DFT results

r2SCAN ΔSCF on r2SCAN+rVV10 geometries run on (101) surface of α-cristobalite SiO2 bearing 2.4 trimethylsiloxy and 2.4 OH groups per square nanometer, C atom (in a molecule with no bond to the surface; bonded to H, 2 C and Zr; one of 5 alike) of intact adsorbed ZrCp(NMe2)3, coverage 0.61 per nm² (remark: its lab check passed, but had no case like this; one of several forms of this termination) finished: C 1s binding energy (referenced to the vacuum level of the adsorbate-free surface, calibrated to one measured line) = 289.11 eV
PBEsol ΔSCF on r2SCAN+rVV10 geometries run on hydroxylated m-HfO2(-111) with terminal and bridging OH coverages of 2.3 and 2.3 nm⁻², C atom (in C10H24N3W; bonded to 3 H and C; 2.3 Å above the adsorbate-free surface's top heavy atom; one of 3 alike) of the adsorbed product of the step O-H* + W(NtBu)2(NMe2)2 → O-W(NtBu)2(NMe2)* + HNMe2, coverage 0.76 per nm² (remark: its lab check passed, but had no case like this; the product may have lower forms) finished: C 1s binding energy (referenced to the vacuum level of the adsorbate-free surface, calibrated to one measured line) = 289.31 eV